{"compound": "TaMoS₄", "system": "nanosheet", "method": "r²SCAN", "remark": "doubtful: the cell and its end members may not have kept one structure", "mixing enthalpy ΔH_mix with respect to MoS₂ and TaS₂ in the same 2D structure [meV atom⁻¹]": 11.78}